HgZnRb$_4$Cl$_8$ [No. 6]
functional: HSE06@PBE
calculated VBM–CBM gap: 4.44 eV

tetragonal BaCaO₆Ta₂ [P4/mmm], P = 10 GPa
functional: HSEsol
calculated VBM–CBM gap: 0.00 eV

AgLiGeO$_3$ [No. 25], under uniaxial strain of -0.5% in the [001] direction
functional: PBE
calculated VBM–CBM gap: 0.58 eV

TaWSe$_3$Te [No. 156], (0001)-plane biaxial strain: -1.2%
functional: PBE
calculated VBM–CBM gap: 0.00 eV

Sn$_2$Cu$_5$Ag [No. 6], +1% biaxial strain in (001), no Poisson relaxation
functional: RPBE
calculated VBM–CBM gap: 0.00 eV

antifluorite dirubidium sulfide [No. 225]
functional: HSE06
calculated VBM–CBM gap: 2.81 eV

argutite (germanium(IV) oxide), (001)-plane biaxial strain: +1.2%
functional: GW (G0W0 from PBE)
calculated VBM–CBM gap: 3.48 eV
observed: unstrained GeO2 (rutile, P42/mnm): band gap 4.68 eV

KNO$_3$ (nitrate of potash) [No. 160], under uniaxial strain of +2% in the [1$\bar{1}$00] direction
functional: GLLB-SC
calculated VBM–CBM gap: 5.51 eV